DFT results

Compound  Space group  Case  Theory  Remark  Result
H_1 on Fe(100)  -  -  transition-state theory on r2SCAN+rVV10 with RPBE's prefactor  this method missed its lab check on barriers; only a scale, as the barrier is under 3 kT  hop frequency per pathway in the easiest direction at 250 °C 1.2e+12 s⁻¹; hop frequency per pathway in the easiest direction at 400 °C 2.1e+12 s⁻¹
diamond (carbon)  -  niobium at a substitutional site (NbC), charge 0, spin 1/2, about D2d symmetry, nucleus: C with 4 C at 1.50 to 1.56 Å, 2.57 Å from the atom with the most spin, mean of 4 alike  HSE06  -  isotropic ¹³C hyperfine coupling constant -0.89 MHz; dipolar ¹³C hyperfine coupling constant T (A∥ = a<sub>iso</sub> + 2T) 0.77 MHz; atomic spin population (Voronoi partitioning) 0.005 electrons
gallium zinc oxide (amorphous, 1 Ga per 5 Zn)  -  Zn atom (bonded to 4 O; 3.46 Å from the defect) at an O vacancy (charge 0; the missing O was bonded to 4 Zn; nearest metals Zn at 1.3 Å, Zn at 1.7 Å, Zn at 1.8 Å, Zn at 2.9 Å and Zn at 3.5 Å)  r²SCAN  not checked against measurements; a learned potential made the glass; with the core hole its sign may differ  initial-state ΔBE(Zn 1s) vs. the Zn mean in the defect-free film -0.50 eV; initial-state Zn 1s core-level shift (CLS) from the same atom's binding energy in the pristine structure -0.14 eV
layered hexagonal ZnO alloyed with Be (8.33% of the cation sublattice), flat layers imposed  -  ε<sub>xx</sub> = ε<sub>yy</sub> = +3% referred to the wurtzite phase's (0001) plane, one SQS realization, Zn<sub>44</sub>Be<sub>4</sub>O<sub>48</sub>  r2SCAN+rVV10  -  average Bader charge per Zn atom 1.31 e; average Bader charge per Be atom 1.76 e; average Bader charge per O atom -1.35 e
CH<sub>3</sub>OH(ad) → CH<sub>3</sub>O(ad) + H(ad) on EtCp/Rh(111) (EtCp precoverage 1.9 × 10¹⁴ cm⁻²)  -  supercell area of 1.57 nm²  r2SCAN+rVV10//rev-vdW-DF2  the same calculation in rev-vdW-DF2 missed its lab check on clean surfaces' barriers; the slab's lower magnetic state isn't used; it binds differently on the clean surface; the clean surface's cell may differ in width  ΔE<sub>TS</sub> relative to the clean surface (gas-phase reference for both) 0.00 eV
amorphous oxide with a metal composition of In:Ga:Zn = 1:4:1  -  O atom (bonded to 3 Ga at 1.87 to 1.93 Å), defect-free quenched configuration #5  r²SCAN  such values missed their lab check; a learned potential made the glass  ¹⁷O C_Q 6.02 MHz; electric field gradient asymmetry parameter 0.49
the reaction dmap* + H2O2* → Hdmap* + OOH* on Ni(111)  -  Hdmap: 1-dimethylamino-2-propanol, dmap: 1-dimethylamino-2-propoxide  harmonic transition-state theory on optB88-vdW//rev-vdW-DF2  the same calculation in rev-vdW-DF2 missed its lab check on barriers; close to its periodic image, so may depend on the cell's size; no saddle was found on the path; a reactant or product has no intact minimum; further bonds break past the saddle  log10 of the forward rate coefficient in s⁻¹ per surface site at 200 °C, for unit coverages of the reactants 10.5; log10 of the forward rate coefficient in s⁻¹ per surface site at 300 °C, for unit coverages of the reactants 10.9; log10 of the forward rate coefficient in s⁻¹ per surface site at 400 °C, for unit coverages of the reactants 11.2
Ta<sub>3</sub>N<sub>5</sub> glass  -  one H2 molecule, at one cell's bottleneck, in a ring of 4 Ta and 4 N atoms, centred 1.9 Å from the nearest atom of the undisturbed glass, closest contact H to N 1.90 Å  rev-vdW-DF2 on r2SCAN+rVV10 geometries  not checked against measurements; a learned potential made the glass; bonds of the glass change; for the intact gas, which may also react with the glass  E<sub>a</sub> for permeation (highest transition state on the easiest route through the glass vs. the free gas) 1.56 eV; energy barrier for diffusion along the easiest path through the glass (highest point minus lowest-energy site) 1.63 eV
amorphous In-Ga-Zn oxide (In:Ga:Zn = 3:2:1)  -  O atom (bonded to 2 In and 2 Zn; to 3 In and 1 Zn without the defect; 3.81 Å from the defect) at an O vacancy holding one H (charge -1; as H on metal; the missing O was bonded to 1 In, 1 Ga and 2 Zn; nearest metals Ga at 1.8 Å, Zn at 2.1 Å, In at 2.4 Å, Zn at 2.7 Å and Ga at 3.2 Å)  LAK on r2SCAN geometries  such values missed their lab check; a learned potential made the glass; it may ionize in a larger cell; metals trap two of the electrons, and in HSE06 such forms are almost never as stable as charge +1  ¹⁷O C_Q 2.45 MHz
clean C54-TiSi<sub>2</sub>(001)  -  N atom (bonded to 2 C and Hf, and to Ti of the surface; one of 2 alike) of intact adsorbed Hf(NEtMe)4, coverage = 0.64/nm2  PBEsol ΔSCF on r2SCAN+rVV10 geometries  its lab check passed, but had no case like this; the thin slab distorts; the surface is metastable, as it has a lower form  N 1s binding energy (referenced to the Fermi level, calibrated to one measured line) 398.45 eV
10-cation-layer rutile (P42/mnm) GeO<sub>2</sub>(001) slab in vacuum  -  (2×2) surface cell of 78 Å², 4 HF adsorbed per side  r2SCAN+rVV10  not checked against measurements  cation-plane spacing d(1–2), numbered from the outermost plane, mean of top and bottom 1.294 Å; cation-plane spacing d(2–3), numbered from the outermost plane, mean of top and bottom 1.510 Å; cation-plane spacing d(3–4), numbered from the outermost plane, mean of top and bottom 1.398 Å; cation-plane spacing d(4–5), numbered from the outermost plane, mean of top and bottom 1.463 Å; cation-plane spacing d(5–6), numbered from the outermost plane, mean of top and bottom 1.416 Å
aq. reaction forming ZrF<sub>2</sub>(OH)(OOH) plus Zr(OH)<sub>4</sub> from H<sub>2</sub>O<sub>2</sub> plus Zr(OH)<sub>3</sub>(OZrF<sub>2</sub>(OH))  -  undissociated species, c = 1 mol/L, pure H2O as implicit solvent only  r2SCAN-D4/SMD//B3LYP-D4  checked against only a few measurements  reaction free energy at 25 °C 0.1 kJ mol⁻¹
orthorhombic lead zirconium oxide  -  silver interstitial (Ag<sub>i</sub>)  r²SCAN  this charge state isn't settled  Q<sub>Bader</sub>(Ag), q = -3 0.27 e; Q<sub>Bader</sub>(Ag), q = -5 -0.27 e
HF<sub>2</sub>⁻-induced rupture of the Si–Si bond in the model SiGe cluster SiH<sub>2</sub>(OH)-Si(SiH<sub>3</sub>)<sub>2</sub>GeH<sub>3</sub> in water  -  3 additional explicit water molecules, 1 M etchant, associative mechanism  ωB97M-V/C-PCM//B3LYP-D4  this method missed its lab check; no saddle was found, so a constrained structure stands in for it  G<sub>rel</sub> of the 1st TS (forming Si–F bond, 25 °C, zero at separated reactants) 65.7 kJ mol⁻¹; ΔG‡ of TS2 (Si–Si scission, 25 °C) measured from the separated reactants 30.6 kJ mol⁻¹
Si<sub>0.5</sub>Ge<sub>0.5</sub>(100):OH,H with OH bonded to each dimer Si and H to each dimer Ge, on alternate sides of the row  -  reaction O-H* + TiCl4 → O-TiCl3* + HCl (first ligand exchange), 1.22 nm² supercell  transition-state theory on RPBE//r2SCAN+rVV10  r2SCAN+rVV10 missed its lab check on barriers; one random arrangement of the alloy  log10 of the gas-surface reaction rate in s⁻¹ per free site at a reactant gas pressure of 1 Torr and 200 °C -6.6; log10 of the gas-surface reaction rate in s⁻¹ per free site at a reactant gas pressure of 1 Torr and 300 °C -5.3; log10 of the gas-surface reaction rate in s⁻¹ per free site at a reactant gas pressure of 1 Torr and 400 °C -4.3
pristine Al(111) surface  -  reaction Br* + H* → HBr (ligand's removal by adsorbed hydrogen; following HBr → Br* + H*), 1.10 nm² supercell  r2SCAN+rVV10  -  transition-state interatomic distance of the H–Br bond made in the reaction 1.63 Å; R(H-Al) in the transition-state geometry, bond broken 2.33 Å; R(Br-Al) in the transition-state geometry, bond broken 4.11 Å; lower bound on the imaginary vibrational wavenumber of the transition state 358 cm^-1
otherwise Cl-covered Ge(001) with a (2×1) reconstruction  -  reaction GeCl4(g) → GeCl3* + Cl* (dissociative adsorption) at the two atoms of one dimer (bare Ge and bare Ge), 2.56 nm² supercell  transition-state theory on r2SCAN+rVV10  this method missed its lab check on barriers  log10 of the gas-surface reaction rate in s⁻¹ per free site at a reactant gas pressure of 1 Torr and 300 °C 1.7; log10 of the gas-surface reaction rate in s⁻¹ per free site at a reactant gas pressure of 1 Torr and 400 °C 1.7; log10 of the gas-surface reaction rate in s⁻¹ per free site at a reactant gas pressure of 1 Torr and 500 °C 1.6; log10(k/s⁻¹) from the adsorbed state at 300 °C 7.6; log10(k/s⁻¹) from the adsorbed state at 400 °C 8.3; log10(k/s⁻¹) from the adsorbed state at 500 °C 8.8
monoclinic hafnium dioxide  P2<sub>1</sub>/c  carbon-niobium pair (CO–NbHf), charge +2, spin 1/2, on the O site with 3 Hf at a mean 2.08 Å, about C1 symmetry, nucleus: Nb with 6 O at 1.99 to 2.19 Å and 1 C at 2.02 Å, part of the defect, 2.02 Å from the atom with the most spin  r2SCAN on HSE06 geometries  not checked against measurements  nuclear quadrupole coupling constant for niobium-93 119 MHz
the gas-phase abstraction Ru(C2H5)Cp(CO)2 + Br → Ru(CH3CH)Cp(CO)2 + HBr  -  -  PW6B95-D3(BJ)//ωB97X-D3(BJ)  the same calculation in ωB97M-V missed its lab check on transition metals' reaction enthalpies  molar reaction enthalpy Δ<sub>r</sub>H at T = 298 K 37.7 kJ mol⁻¹
the reaction Hf(N(CH3)2)2(Cp)* → Hf(N(CH3)2)2* + (Cp)* on Hf/N-terminated HfN(100)  -  -  r2SCAN+rVV10//rev-vdW-DF2  this method puts whole depositions too far uphill  reaction energy with each species adsorbed separately 0.06 eV
amorphous In-Zn oxide (In:Zn = 1:2)  -  O atom (bonded to 2 In and 2 Zn; 3.38 Å from the defect) at an O vacancy (charge +2; the missing O was bonded to 4 Zn; nearest metals Zn at 2.0 Å, Zn at 2.1 Å, Zn at 2.3 Å, Zn at 2.5 Å and Zn at 3.5 Å)  r²SCAN  not checked against measurements; a learned potential made the glass; includes a lasting rearrangement of the glass; without the cell's charged background, about 0.2 eV higher per unit of positive charge; with the core hole its sign may differ  initial-state ΔBE(O 1s) vs. the O mean in the defect-free film 0.42 eV; initial-state O 1s core-level shift (CLS) from the same atom's binding energy in the pristine structure 0.25 eV
cubic SrTiO<sub>3</sub> (Pm-3m) containing 6.2×10²⁰ cm⁻³ substitutional W on Ti sites (3.7% site fraction)  -  periodic neutral impurities, r2SCAN lattice of the undoped host, spin-orbit coupling neglected  r²SCAN  not checked against measurements  doping-induced shift of the lowest sublevel of the split valence band edge -0.203 eV; lowest-sublevel spectral weight of the split valence band edge E<sub>v</sub> 15 %; doping-induced shift of the second-lowest sublevel of the split valence band edge -0.048 eV; second-lowest-sublevel spectral weight of the split valence band edge E<sub>v</sub> 84 %
HZO  Pc  magnesium-strontium pair (MgHf–SrHf), chemically ordered alloy, most stable configuration at every charge state  HSE06  not checked against measurements  relaxation volume ΔV<sub>rel</sub> of the 0 charge state 12.4 Å³; biaxial strain coefficient of the formation energy, (001) plane, tensile strain positive, charge state q = 0 -76 meV/%; strain derivative of the defect formation energy under uniaxial tension along [100], charge state 0 -7 meV/%
Pbcn-phase Hf<sub>0.5</sub>Zr<sub>0.5</sub>O<sub>2</sub> with Ba and Ta substituting 6.25% and 12.5% of the cations, respectively  -  fully relaxed, single Hf<sub>13</sub>Zr<sub>13</sub>Ta<sub>4</sub>Ba<sub>2</sub>O<sub>64</sub> SQS  HSE06 on r2SCAN+rVV10 geometries  not checked against measurements  calculated band gap (counting any defect levels) 5.26 eV